According to r2SCAN on HSE06 geometries, Pd on Al's site in wurtzite AlN (P63mc) (charge +1, spin 1, about C3v symmetry, nucleus: N with 3 Al at 1.88 to 1.91 Å and 1 Pd at 2.04 Å, 2.04 Å from the atom with the most spin, mean of 3 alike) has a ¹⁴N quadrupole coupling constant e²qQ/h of 3.08 MHz and a spin density integrated over the atom's Voronoi cell of 0.322 electrons.